{"compound": "TiCr₅Si₂", "space_group": "P4̄m2", "method": "MS1", "remark": "doubtful: it includes the strain energy of another functional's geometry", "formation energy from the elements [eV/atom]": -0.1}
{"compound": "YAsO", "space_group": "Cm", "system": "Cl atom occupying an O lattice site, site fraction 1/10", "method": "DFT-r2SCAN", "remark": "doubtful: it includes the strain energy of another functional's geometry", "substitution energy [eV]": 4.1}